DFT (PBEsol) gives Mn2FePb in P4/mmm a second-order elastic constant C<sub>13</sub> of 101.9 GPa, a second-order elastic constant C<sub>33</sub> of 171.5 GPa, a second-order elastic constant C<sub>44</sub> of 104.1 GPa, a largest atomic spin magnetic moment of 2.894 μB, a ν<sub>H</sub> of 0.262 and a v<sub>L</sub> (polycrystal) of 4.119 km s⁻¹.

hybrid DFT (HSE06) gives AgAlTe<sub>2</sub> in P-4m2 a second-order elastic constant C<sub>13</sub> of 37.32 GPa, a second-order elastic constant C<sub>33</sub> of 63.45 GPa, a second-order elastic constant C<sub>44</sub> of 22.30 GPa, a ν<sub>H</sub> of 0.331, a v<sub>L</sub> (polycrystal) of 3.628 km s⁻¹ and a v<sub>t</sub> (polycrystal) of 1.825 km s⁻¹.

DFT (PBEsol) gives CsCu<sub>3</sub>SSe in P3m1 a second-order elastic constant C<sub>13</sub> of 14.18 GPa, a second-order elastic constant C<sub>33</sub> of 20.48 GPa, a second-order elastic constant C<sub>44</sub> of 15.46 GPa, a ν<sub>H</sub> of 0.282, a v<sub>L</sub> (polycrystal) of 2.692 km s⁻¹ and a v<sub>t</sub> (polycrystal) of 1.483 km s⁻¹.

hybrid DFT (HSE06) gives TiZnAl in P-6m2 a second-order elastic constant C<sub>13</sub> of 56.00 GPa, a second-order elastic constant C<sub>33</sub> of 224.5 GPa, a second-order elastic constant C<sub>44</sub> of 98.32 GPa, a ν<sub>H</sub> of 0.198, a v<sub>L</sub> (polycrystal) of 6.853 km s⁻¹ and a v<sub>t</sub> (polycrystal) of 4.207 km s⁻¹.

DFT (PBEsol) gives Be3ZnS3Te in R3m a second-order elastic constant C<sub>13</sub> of 38.14 GPa, a second-order elastic constant C<sub>33</sub> of 157.2 GPa, a second-order elastic constant C<sub>44</sub> of 41.68 GPa, a ν<sub>H</sub> of 0.251, a v<sub>L</sub> (polycrystal) of 6.130 km s⁻¹ and a v<sub>t</sub> (polycrystal) of 3.534 km s⁻¹.

DFT (PBEsol) predicts that Mo<sub>2</sub>RuNi in P4/mmm has a second-order elastic constant C<sub>13</sub> of 214.7 GPa, a second-order elastic constant C<sub>33</sub> of 434.1 GPa, a second-order elastic constant C<sub>44</sub> of 173.3 GPa, a ν<sub>H</sub> of 0.302, a v<sub>L</sub> (polycrystal) of 6.528 km s⁻¹ and a v<sub>t</sub> (polycrystal) of 3.475 km s⁻¹.

hybrid DFT (HSE06) gives ZrAuAl in P-6m2 a second-order elastic constant C<sub>13</sub> of 91.49 GPa, a second-order elastic constant C<sub>33</sub> of 169.2 GPa, a second-order elastic constant C<sub>44</sub> of 78.37 GPa, a ν<sub>H</sub> of 0.270, a v<sub>L</sub> (polycrystal) of 4.970 km s⁻¹ and a v<sub>t</sub> (polycrystal) of 2.789 km s⁻¹.

DFT (PBEsol) predicts that BeCd<sub>2</sub>Zn<sub>2</sub>Te<sub>5</sub> in R3m has a second-order elastic constant C<sub>13</sub> of 30.16 GPa, a second-order elastic constant C<sub>33</sub> of 92.60 GPa, a second-order elastic constant C<sub>44</sub> of 16.69 GPa, a ν<sub>H</sub> of 0.317, a v<sub>L</sub> (polycrystal) of 3.576 km s⁻¹ and a v<sub>t</sub> (polycrystal) of 1.853 km s⁻¹.

DFT (PBEsol) predicts that Sc<sub>2</sub>YGaN<sub>4</sub> in R3m has a second-order elastic constant C<sub>13</sub> of 99.77 GPa, a second-order elastic constant C<sub>33</sub> of 395.3 GPa, a second-order elastic constant C<sub>44</sub> of 93.31 GPa, a ν<sub>H</sub> of 0.282, a v<sub>L</sub> (polycrystal) of 7.805 km s⁻¹ and a v<sub>t</sub> (polycrystal) of 4.303 km s⁻¹.

DFT (PBEsol) gives LiAlS<sub>2</sub> in P-3m1 a second-order elastic constant C<sub>13</sub> of 18.22 GPa, a second-order elastic constant C<sub>33</sub> of 113.1 GPa, a second-order elastic constant C<sub>44</sub> of 29.02 GPa, a ν<sub>H</sub> of 0.229, a v<sub>L</sub> (polycrystal) of 6.890 km s⁻¹ and a v<sub>t</sub> (polycrystal) of 4.085 km s⁻¹.

hybrid DFT (HSE06) predicts that Hf<sub>2</sub>IrAg in P4/mmm has a second-order elastic constant C<sub>13</sub> of 117.8 GPa, a second-order elastic constant C<sub>33</sub> of 279.3 GPa, a second-order elastic constant C<sub>44</sub> of 79.39 GPa, a ν<sub>H</sub> of 0.318, a v<sub>L</sub> (polycrystal) of 4.254 km s⁻¹ and a v<sub>t</sub> (polycrystal) of 2.197 km s⁻¹.

DFT (PBEsol) predicts that TiNbAl<sub>2</sub> in P4/mmm has a second-order elastic constant C<sub>13</sub> of 112.4 GPa, a second-order elastic constant C<sub>33</sub> of 187.0 GPa, a second-order elastic constant C<sub>44</sub> of 123.3 GPa and a ν<sub>H</sub> of 0.310.

DFT (r2SCAN) gives Cr5Al4Si in P4/mmm a second-order elastic constant C<sub>13</sub> of 101.7 GPa, a second-order elastic constant C<sub>33</sub> of 222.5 GPa, a second-order elastic constant C<sub>44</sub> of 61.42 GPa, a largest atomic spin magnetic moment of 2.805 μB, a ν<sub>H</sub> of 0.298 and a v<sub>L</sub> (polycrystal) of 6.806 km s⁻¹.

DFT (PBEsol) gives BaPtSO<sub>6</sub> in P312 a second-order elastic constant C<sub>13</sub> of 62.97 GPa, a second-order elastic constant C<sub>33</sub> of 154.7 GPa, a second-order elastic constant C<sub>44</sub> of 37.94 GPa, a ν<sub>H</sub> of 0.329, a v<sub>L</sub> (polycrystal) of 5.358 km s⁻¹ and a v<sub>t</sub> (polycrystal) of 2.703 km s⁻¹.

BEEF-vdW predicts that B<sub>5</sub>N<sub>2</sub>P<sub>2</sub>As in I-4m2 has a second-order elastic constant C<sub>13</sub> of 92.23 GPa, a second-order elastic constant C<sub>33</sub> of 419.4 GPa, a second-order elastic constant C<sub>44</sub> of 178.9 GPa, a ν<sub>H</sub> of 0.153, an empirical Vickers hardness estimate of 26.00 GPa and a v<sub>L</sub> (polycrystal) of 10.63 km s⁻¹.

DFT (PBEsol) predicts that CuAuAgIn in I-4m2 has a second-order elastic constant C<sub>13</sub> of 115.5 GPa, a second-order elastic constant C<sub>33</sub> of 155.4 GPa, a second-order elastic constant C<sub>44</sub> of 44.52 GPa and a ν<sub>H</sub> of 0.396.

hybrid DFT (HSE06) gives Ba2TlVO6 in I4/m (remark: doubtful) a second-order elastic constant C<sub>13</sub> of 104.9 GPa, a second-order elastic constant C<sub>33</sub> of 238.1 GPa, a second-order elastic constant C<sub>44</sub> of 72.14 GPa, a ν<sub>H</sub> of 0.297, a v<sub>L</sub> (polycrystal) of 5.668 km s⁻¹ and a v<sub>t</sub> (polycrystal) of 3.044 km s⁻¹.

SOGGA gives RaCaSe2 in R-3m a second-order elastic constant C<sub>13</sub> of 32.52 GPa, a second-order elastic constant C<sub>33</sub> of 73.27 GPa, a second-order elastic constant C<sub>44</sub> of 34.65 GPa, a ν<sub>H</sub> of 0.263, a v<sub>L</sub> (polycrystal) of 3.681 km s⁻¹ and a v<sub>t</sub> (polycrystal) of 2.087 km s⁻¹.

DFT (PBEsol) predicts that Ca<sub>2</sub>MgTe<sub>3</sub> in P-3m1 has a second-order elastic constant C<sub>13</sub> of 29.25 GPa, a second-order elastic constant C<sub>33</sub> of 73.06 GPa, a second-order elastic constant C<sub>44</sub> of 30.57 GPa, a ν<sub>H</sub> of 0.253, a v<sub>L</sub> (polycrystal) of 4.118 km s⁻¹ and a v<sub>t</sub> (polycrystal) of 2.369 km s⁻¹.

DFT (PBEsol) predicts that RbScTe2 in P-3m1 has a second-order elastic constant C<sub>13</sub> of 18.90 GPa, a second-order elastic constant C<sub>33</sub> of 66.63 GPa, a second-order elastic constant C<sub>44</sub> of 19.46 GPa, a ν<sub>H</sub> of 0.258, a v<sub>L</sub> (polycrystal) of 3.451 km s⁻¹ and a v<sub>t</sub> (polycrystal) of 1.970 km s⁻¹.

DFT (PBEsol) predicts that RbSnP in R3m has a second-order elastic constant C<sub>13</sub> of 13.30 GPa, a second-order elastic constant C<sub>33</sub> of 58.65 GPa, a second-order elastic constant C<sub>44</sub> of 17.02 GPa, a ν<sub>H</sub> of 0.238, a v<sub>L</sub> (polycrystal) of 3.676 km s⁻¹ and a v<sub>t</sub> (polycrystal) of 2.155 km s⁻¹.

PBEsol+D3(BJ) predicts that BaMgOS in P6<sub>3</sub>mc has a second-order elastic constant C<sub>13</sub> of 48.34 GPa, a second-order elastic constant C<sub>33</sub> of 78.41 GPa, a second-order elastic constant C<sub>44</sub> of 34.67 GPa, a ν<sub>H</sub> of 0.319, a v<sub>L</sub> (polycrystal) of 4.941 km s⁻¹ and a v<sub>t</sub> (polycrystal) of 2.549 km s⁻¹.

rVV10 gives CaMgBiCl in R-3m a second-order elastic constant C<sub>13</sub> of 24.78 GPa, a second-order elastic constant C<sub>33</sub> of 64.04 GPa, a second-order elastic constant C<sub>44</sub> of 24.00 GPa and a ν<sub>H</sub> of 0.278.

DFT (r2SCAN) gives In<sub>2</sub>BiTe in R-3m a second-order elastic constant C<sub>13</sub> of 36.74 GPa, a second-order elastic constant C<sub>33</sub> of 69.57 GPa, a second-order elastic constant C<sub>44</sub> of 26.35 GPa, a ν<sub>H</sub> of 0.309, a v<sub>L</sub> (polycrystal) of 3.109 km s⁻¹ and a v<sub>t</sub> (polycrystal) of 1.636 km s⁻¹.